Calculated properties

r2SCAN predicts that an O atom (bonded to 2 In, 1 Ga and 1 Zn; 3.49 Å from the defect) at interstitial H (charge +1; as a hydroxyl; nearest metals Ga at 2.4 Å, In at 2.6 Å, In at 2.8 Å, Zn at 2.9 Å and Ga at 3.1 Å) in amorphous InGaZnO4 quenched at 270 K/ps (remark: such values missed their lab check; a learned potential made the glass) has a nuclear quadrupole coupling constant C_Q of ¹⁷O of 3.00 MHz and an asymmetry η_Q of the quadrupole coupling tensor of 0.55.